First-principles data

| Crystal | Space group | System | Theory | Remark | Result |
|---|---|---|---|---|---|
| Si substituting for Al at the coincidence interface of Al-terminated θ-CuAl2(001) with Ti(0001) | - | area per solute 1.08 nm², surface cell ratio 3:15, relative rotation 15°, residual Ti strain 0.1% / -3.6% | r²SCAN | this method missed its lab check; an idealized interface, with no sites tried inside the Ti; the partner has distorted; may depend strongly on the coverage; the host has moments that may be an artifact; the interface was relaxed in a higher electronic state; the fracture surfaces are metastable; the conductor would break within itself first | ΔW_sep per solute atom (Rice-Wang), solute on the Ti fracture surface, negative for embrittlement 0.07 eV; change in work of separation per unit area (solute on the Ti fracture surface) 0.01 J/m2 |
| amorphous HfO2 on amorphous InGaZn4O7 | - | O atom (bonded to 3 Hf at 2.02 to 2.23 Å; 0.6 Å from the defect's centre; 3.7 Å into the amorphous HfO2 from the interface) at an O vacancy (charge +2; 3.7 Å into the amorphous HfO2 from the interface) in a stack | r2SCAN ΔSCF on HSE06 geometries | atoms' shifts narrowly missed their lab check; one small model of the interface; includes a wider rearrangement of the stack; atoms move off their sites; the defect has rebonded away from its first site | EB − ⟨EB⟩ for O 1s (average taken inside the amorphous HfO₂ without the defect) 0.66 eV |
| the second intermediate in the aqueous cleavage of the Si-Si bond of Si(OH)3-SiH(SiH3)2 (a cluster model of silicon) by F⁻ | - | 3 further explicit waters, etchant at 1 mol/L, associative path; at this point: with the bond broken and a new group on the center | B3LYP-D4/C-PCM | - | distance between the central Si and the leaving Si 4.307 Å; silicon–fluorine distance in the new bond 1.614 Å; bond angle between the newly attached and departing groups 123 ° |
| rock salt MgO | - | gold atom occupying a magnesium lattice site (Au_Mg), net magnetization 1 μB (q = +2), 2 μB (q = +1) | DD-r2SCAN | the spin is unsure | generalized coordinate change ΔQ, charge states +2/+1 1.58 amu^½ Å; maximum atomic displacement between charge states +2 and +1 0.16 Å |
| monoclinic ZrO₂, space group P21/c, doped with aluminum (12.5% of cation sites) and containing 3.12% compensating oxygen vacancies | - | lattice-matched to the polar phase's (001) plane under 0% biaxial strain, own minimum-energy orientation, cation disorder from a single Zr₂₈Al₄O₆₂ SQS | r2SCAN+rVV10 | - | average Bader charge of Al 2.60 e; average Bader charge of Zr 2.67 e; average Bader charge of O -1.37 e |
| indium- and yttrium-codoped wurtzite AlN, with 4.17% and 4.17% of cation sites occupied, respectively | - | zero stress, single Al₄₄In₂Y₂N₄₈ SQS, lowest-energy unconstrained switching path found, 48 f.u. reversed | r²SCAN | not checked against measurements | barrier height for polarization switching 78.6 meV per formula unit |
| intermediate in the gas-phase formation of Rh(C₂H₅)F₅ and Zn(C₂H₅)F from RhF₆ and Zn(C₂H₅)₂ via ligand exchange | - | quartet, whose only reacting bonds are the old Zn-C and the new Zn-F | ωB97X-D3(BJ) | - | ΔS(298 K, 1 bar) relative to separated reactants -104.5 J/(mol K); r(F-Zn) for the shorter additional inter-reactant bond 2.00 Å; Mayer bond order of the shorter additional F-Zn bond between the two reactants 0.31; fluorine–zinc interatomic distance (longer additional reactant–reactant bond) 2.09 Å; MBO(F–Zn) for the longer additional inter-reactant bond 0.23; net charge of the first reactant fragment from Hirshfeld population analysis -0.80 e |
| amorphous Ga-Zn oxide (Ga:Zn = 1:5) | - | O atom (bonded to 4 Zn; 3.11 Å from the defect) at interstitial H (charge -1; as a hydroxyl; nearest metals Zn at 2.4 Å, Zn at 2.4 Å, Zn at 2.5 Å, Ga at 2.6 Å and Zn at 2.8 Å) | LAK on r2SCAN geometries | such values missed their lab check; a learned potential made the glass; metals trap two of the electrons, and in HSE06 such forms are almost never as stable as charge +1 | ¹⁷O quadrupolar coupling constant C_Q 2.56 MHz |
| reaction Ni(Me-amd)2* → Ni(Me-amd)* + Me-amd* on Ni/Si-terminated NiSi(111) precovered with 7.8 Ni per nm² | - | 1.54 nm² cell, Me-amd: N,N'-dimethylacetamidinate | r2SCAN+rVV10//rev-vdW-DF2 | the same calculation in rev-vdW-DF2 missed its lab check on clean surfaces' barriers; the surface itself rearranges; the saddle has no imaginary mode on a rigid slab | Ea from the adsorbed reactant 0.41 eV |
| the reaction iPr-dad* → CH3CH(CH3)NCHCH* + CH3CH(CH3)N* on Al-terminated NiAl(100) | - | iPr-dad: 1,4-diisopropyl-1,4-diazabutadiene | optB88-vdW//rev-vdW-DF2 | not checked against measurements | reaction energy at infinite separation of the adsorbed species -0.82 eV |
| amorphous In-Zn oxide (In:Zn = 1:2) | - | O atom (bonded to 4 Zn at 1.92 to 2.04 Å), defect-free, quenched sample 6 | r2SCAN with semicore states | such values missed their lab check; a learned potential made the glass | ¹⁷O quadrupolar coupling constant C_Q 4.66 MHz |
| 4H-SiC | P6₃mc | titanium atom occupying a silicon lattice site adjacent to an oxygen interstitial defect (Ti_Si–Oᵢ), 4H polytype, charge 0, on the C site with 4 Si at 1.88 to 1.90 Å and the Si site with 4 C at 1.88 to 1.89 Å, atom: C with 1 O at 1.41 Å, 2 Si at 1.81 Å and 1 Ti at 2.04 Å, 1.4 Å from the defect | HSE06 ΔSCF on r2SCAN geometries | such values missed their lab check | C 1s binding energy shift with respect to the corresponding site in the pristine bulk 0.69 eV; C 1s core-level shift with respect to the site-averaged pristine bulk value 0.67 eV |
| reaction CoCp2(g) + 5 HCHO(g) → Co(s) + 5 C2H2(g) + 5 CO(g) + 5 H2(g) | - | - | RPBE//rev-vdW-DF2 | this method missed its lab check, putting depositions too far uphill | ΔEel for the reaction 10.87 eV; ΔG at 200 °C with each gas at 1 bar 3.41 eV; ΔG at 300 °C with each gas at 1 bar 2.12 eV; ΔG at 400 °C with each gas at 1 bar 0.81 eV |
| Ir(111) (clean) | - | band of the C-H stretch of CH3 bonded to N (the higher in wavenumber of 2 such; 2 modes per cell) at the reacting site before the step SiMe3* → SiMe2* + Me* (earlier: SiMe3(NMe2) dissociates at its bond to NMe2), 1.0 nm² per periodic cell | GGA-PBEsol | not checked against measurements | infrared intensity I⊥ (per cell, field perpendicular to the surface plane) 14 km/mol |
| ferroelectric LiTaO₃ | - | copper atom occupying a tantalum lattice site (Cu_Ta) | HSE | less sure for a partly filled d or f shell; the host's gap is unsure; this method missed its lab check | (3+/2+) level relative to the valence band maximum 1.02 eV; (3+/2+) level's depth below the conduction band minimum 4.41 eV; (2+/2-) level relative to the valence band maximum 1.60 eV; (2+/2-) level's depth below the conduction band minimum 3.83 eV; (2-/3-) level relative to the valence band maximum 2.23 eV; (2-/3-) level's depth below the conduction band minimum 3.20 eV |
| TiN | Fm-3m | solute Rh atoms, chemical-potential range limited by precipitation of the pure elements or by vacancies forming spontaneously, without other compounds as competing phases | optB86b-vdW on r2SCAN geometries | the same calculation in r2SCAN missed its lab check | activation energy for Ti-vacancy-mediated diffusion at equilibrium under Ti-rich conditions, referenced to the most stable site 6.20 eV; equilibrium Ea for N-vacancy-assisted diffusion from the ground-state site, Ti-rich 3.32 eV; equilibrium Ea for Ti-vacancy-assisted diffusion from the ground-state site, N-rich 2.60 eV; activation energy for N-vacancy-mediated diffusion at equilibrium under N-rich conditions, referenced to the most stable site 9.79 eV |